Calculated properties

At the WC level, rhombohedral PtTe in R3m shows a near-Fermi-level density of states (DOS, window half-width ≈ 0.2 eV) of 0.484 states/eV per atom. According to BEEF-vdW, monoclinic ordered Ga₁.₅Al₀.₅Se₀.₅Te₂.₅ in Cm (remark: doubtful: it includes the strain energy of another functional's geometry) has a ΔHf of -0.38 eV per atom.